First-principles data

* LiH2PO3 (space group Pna21), (010) surface, ending in H over H (out of Li2H2), PO, O, O, H, Li2H (out of Li2H2) and O, from the bulk band edges: HSE06 ionization potential (IP) 7.65 eV
* Sc2Te3 (010) surface (space group Fddd), Sc2Te3-terminated, with Sc2Te3 beneath, from the bulk band edges: r2SCAN+rVV10 ionization potential (IP) 4.92 eV